Computed values

At the DFT-r2SCAN level, La2Rh4PtGe3 (P-4m2) shows a crystallographic density Dx of 9.77 g/cc.
According to DFT-r2SCAN, AgMnCr4Se8 (F-43m) has an Ag atomic magnetic moment μ(Ag) of -0.09 Bohr magnetons, a Mn atomic magnetic moment μ(Mn) of 4.16 Bohr magnetons and a Cr atomic magnetic moment μ(Cr) of 2.97 Bohr magnetons.
According to DFT-r2SCAN, BaPuO4 (Pbcm) has an effective mass of electrons along the crystallographic b axis of 2.9 m_0 and an electron effective mass along c of 6.2 m_0.
At the DFT-r2SCAN level, YCuSnSe3 (Cmcm) shows a calculated electronic band gap of 1.22 eV.
At the r2SCAN + spin-orbit coupling level, Li4PbMnO6 (C2) shows a magnetocrystalline anisotropy coefficient of 0.075 MJ/m³ and a magnetocrystalline anisotropy energy of 0.054 meV per magnetic atom.
According to DFT-r2SCAN, Y5Zn (C2/m) has a shear modulus μ of 27.8 GPa, a Young's modulus of 68.5 GPa, a transverse contraction ratio of 0.23, a crystallographic density Dx of 4.70 g/cc, a bulk modulus −V(∂P/∂V) of 42.5 GPa and a universal elastic anisotropy index of 0.35.
At the DFT-r2SCAN level, Sr3Ga3Al2 (Pnma) shows a plasma frequency of 2.28 eV, a vF,rms of 3.49 ×10⁵ m/s, a ρλ of 35.3 ×10⁻¹⁶ Ω m², a ħω_p,min of 1.93 eV, a plasma frequency along the direction where it is highest of 2.63 eV and a ρλ along the most favorable axis of 25.8 ×10⁻¹⁶ Ω m².
According to r2SCAN+rVV10, (NH4)2CuF4·2H2O (C2/c) has an electron effective mass mn* (density of states) of 22 m_0, a conduction-band effective DOS at 300 K of 2.6e+21 per cm³, an energy separation to the next conduction band of the same spin of 0.00 eV, a hole effective mass of 22 m_0, a DOS effective mass m*_DOS (holes) of 17 m_0 and a VB effective density of states at 300 K of 1.8e+21 per cm³.